Simulation summary

CH₃OH(ads) on PhEt/Mo(321) (PhEt coverage 1.2 nm⁻²), 1.67 nm² cell, PhEt: ethylbenzene
functional: rev-vdW-DF2
remark: this method missed its lab check on clean surfaces; the clean surface's cell may differ in width
E_ads − E_ads(clean surface), positive if weaker: 0.12 eV